First-principles data

DFT-PBE gives Ti3Co2NiSi3 (Amm2, No. 38) (-1.5% uniaxial strain along [100]) a density of electronic states g(E) within roughly 0.2 eV on either side of the Fermi level of 0.778 states/eV per atom. r2SCAN+D3(BJ) predicts that Li2AgBi (Fm-3m, No. 225) has a density of electronic states g(E) within roughly 0.2 eV on either side of the Fermi level of 0.269 states/eV per atom and a Fermi velocity averaged over the Fermi surface of 7.212 10⁵ m/s.